r2SCAN+rVV10 run on PuCs2O5 in #123 finished: number of 2p electrons per oxygen atom in filled states = 4.5, occupied O 2p band centre relative to the VBM = -2.26 eV
r²SCAN run on Al3CuLa2 in #69 finished: number of 3p electrons per aluminum atom in filled states = 2.3, aluminum 3p band centre (filled states only, Fermi level at zero) = -1.87 eV
r²SCAN run on Ca2P2Se6 in #14 finished: number of 3p electrons per phosphorus atom in filled states = 3.0, number of 4p electrons per selenium atom in filled states = 4.7, occupied Se 4p band centre relative to the VBM = -1.89 eV
r²SCAN run on AgRuS2O8 in #12 finished: number of 2p electrons per oxygen atom in filled states = 4.8, occupied O 2p band centre relative to the VBM = -5.16 eV
r²SCAN run on TiTaCrRh in F-43m finished: number of 3d electrons per titanium atom in filled states = 2.8, titanium 3d band centre (filled states only, Fermi level at zero) = -2.29 eV, number of 5d electrons per tantalum atom in filled states = 3.9, tantalum 5d band centre (filled states only, Fermi level at zero) = -2.89 eV, number of 3d electrons per chromium atom in filled states = 5.4, chromium 3d band centre (filled states only, Fermi level at zero) = -1.45 eV
r²SCAN run on SnRuVTi in #216 finished: number of 5s electrons per tin atom in filled states = 1.3, tin 5s band centre (filled states only, Fermi level at zero) = -9.09 eV, number of 5p electrons per tin atom in filled states = 3.1, tin 5p band centre (filled states only, Fermi level at zero) = -4.13 eV
r²SCAN run on CuNi4La2Ge3 in #115 finished: number of 5d electrons per lanthanum atom in filled states = 2.3, lanthanum 5d band centre (filled states only, Fermi level at zero) = -2.72 eV, number of 4f electrons per lanthanum atom in filled states = 0.2, lanthanum 4f band centre (filled states only, Fermi level at zero) = -1.85 eV, number of 3d electrons per nickel atom in filled states = 8.9, nickel 3d band centre (filled states only, Fermi level at zero) = -1.84 eV
r2SCAN+U run on TiCeKO4 in #129 finished: number of 3d electrons per titanium atom in filled states = 2.0, occupied Ti 3d band centre relative to the VBM = -5.60 eV, number of 2p electrons per oxygen atom in filled states = 4.9, occupied O 2p band centre relative to the VBM = -4.60 eV
r²SCAN run on IrY6Ge2 in #189 finished: number of 4p electrons per germanium atom in filled states = 3.3, germanium 4p band centre (filled states only, Fermi level at zero) = -2.20 eV
r²SCAN run on Fe2Rh6Pt in C2/m finished: number of 3d electrons per iron atom in filled states = 6.4, iron 3d band centre (filled states only, Fermi level at zero) = -3.67 eV, number of 4d electrons per rhodium atom in filled states = 8.2, rhodium 4d band centre (filled states only, Fermi level at zero) = -2.94 eV, number of 5d electrons per platinum atom in filled states = 8.9, platinum 5d band centre (filled states only, Fermi level at zero) = -4.07 eV
r2SCAN+U run on WGdSr2O6 in #12 finished: number of 2p electrons per oxygen atom in filled states = 5.0, occupied O 2p band centre relative to the VBM = -4.07 eV
r²SCAN run on Cu3AsO4 in #121 finished: number of 2p electrons per oxygen atom in filled states = 5.0, oxygen 2p band centre (filled states only, Fermi level at zero) = -6.18 eV